Computed values

gas-phase reaction Zr(N(CH3)2)3Cp → ZrH(N(CH3)2)2Cp + CH3NCH2
functional: PBE0-D3(BJ)
remark: not checked against measurements
reaction enthalpy at 298 K: 188.0 kJ/mol
reaction entropy at 298 K and 1 bar: 169 J/(mol K)

the gas-phase reaction cyclo[CHCHCHCHCHCHCHCH] → cyclo[CCHCHCHCHCHCHCH] + H
functional: ωB97M-V//PBE0-D3(BJ)
reaction enthalpy at 298 K: 406.4 kJ/mol

the gas-phase silylation Ni(CH2CHCH2)Cp + SiH4 → Ni(CH2CHCH2)(SiH3) + CpH
functional: PBE0-D3(BJ)//ωB97X-D3(BJ)
remark: not checked against measurements
reaction enthalpy at 298 K: 160.2 kJ/mol

gas-phase reaction of RuCl4 with NH3 giving the oxidative-addition product RuH(NH2)Cl4
functional: PBE0-D3(BJ)//ωB97X-D3(BJ)
remark: the same calculation in ωB97M-V missed its lab check on transition metals' reaction enthalpies; a ground state's spin is unsure; spin-contaminated; a species has a lower, rearranged form; a species is a high-lying triplet, not what would really form
reaction enthalpy at 298 K: 145.3 kJ/mol

gas-phase reaction W((CH3)3CN)2(N(CH3)2)2 → W((CH3)3CN)2(CH3NCH2) + HN(CH3)2
functional: RPBE//PBE0-D3(BJ)
remark: not checked against measurements; a species has a lower, rearranged form
reaction enthalpy at 298 K: 210.6 kJ/mol

the gas-phase protolysis IrCl3 + HI → IrCl2I + HCl
functional: ωB97M-V//ωB97X-D3(BJ)
remark: this method missed its lab check on transition metals' reaction enthalpies; strong spin-orbit coupling is left out
reaction enthalpy at 298 K: -51.8 kJ/mol
Gibbs energy of reaction at 100 °C and 1 bar: -50.3 kJ/mol
Gibbs energy of reaction at 200 °C and 1 bar: -49.8 kJ/mol
Gibbs energy of reaction at 300 °C and 1 bar: -49.3 kJ/mol
Gibbs energy of reaction at 400 °C and 1 bar: -48.8 kJ/mol

the gas-phase abstraction PtF6 + CH3 → PtF5 + CH3F
functional: ωB97M-V//ωB97X-D3(BJ)
remark: this method missed its lab check on transition metals' reaction enthalpies; strong spin-orbit coupling is left out
reaction enthalpy at 298 K: -294.5 kJ/mol
Gibbs energy of reaction at 100 °C and 1 bar: -305.0 kJ/mol
Gibbs energy of reaction at 200 °C and 1 bar: -307.0 kJ/mol
Gibbs energy of reaction at 300 °C and 1 bar: -308.6 kJ/mol
Gibbs energy of reaction at 400 °C and 1 bar: -310.0 kJ/mol

gas-phase formation of NbH(CH3)2Cl2 and CH3SiH2SiH3 from Nb(CH3)3Cl2 and Si2H6 via ligand exchange
functional: PBE0-D3(BJ)//ωB97X-D3(BJ)
remark: not checked against measurements
reaction enthalpy at 298 K: -8.8 kJ/mol

the gas-phase reaction SbH3 + HF → SbH2F + H2
functional: r2SCAN-D4//PBE0-D3(BJ)
remark: not checked against measurements
reaction enthalpy at 298 K: -23.1 kJ/mol

gas-phase reaction SiH3N(C(CH3)(NCH3))(CH3) → SiHN(C(CH3)(NCH3))(CH3) + H2
functional: r2SCAN-D4//PBE0-D3(BJ)
remark: not checked against measurements
reaction enthalpy at 298 K: 116.9 kJ/mol

gas-phase reaction CH3C(O)NCH2 → CH2NCO + CH3
functional: CCSD(T)//PBE0-D3(BJ)
reaction enthalpy at 298 K: 296.8 kJ/mol

gas-phase reaction Co(iPr-amd)2 → CoH(iPr-amd) + CH3CH(CH3)NC(CH3)NC(CH3)CH3, iPr-amd: N,N'-diisopropylacetamidinate
functional: optB88-vdW//PBE0-D3(BJ)
remark: not checked against measurements
reaction enthalpy at 298 K: 229.6 kJ/mol